an S vacancy near the interface of amorphous HfO2 on monolayer WS2 (1.5 Å into the monolayer WS2 from interface 2, total charge +1, reaction: H in the S vacancy → the vacancy + H on a nearby anion) was studied in HISS + transition-state theory with a kT/h prefactor (remark: one path at one site in one model; the products have a lower arrangement; not checked against measurements), where its log10(k_reverse [s⁻¹]) at 125 °C, incl. ZPE equals -20.9 and its log10(k_reverse [s⁻¹]) at 400 °C, incl. ZPE equals -6.9.